Computed values

A Be substitutional on Al in 2H-AlN (charge 0, spin 1/2, about C3v symmetry, nucleus: N with 4 Al at 1.89 to 1.90 Å, 2.88 Å from the atom with the most spin, mean of 3 alike) was studied in hybrid DFT (HSE06), where its principal ¹⁴N hyperfine value (smallest in size) equals 1.08 MHz, its principal ¹⁴N hyperfine value (middle in size) equals 1.12 MHz, its principal ¹⁴N hyperfine value (largest in size) equals 8.45 MHz and its core-polarization part of the isotropic ¹⁴N hyperfine coupling equals -2.28 MHz.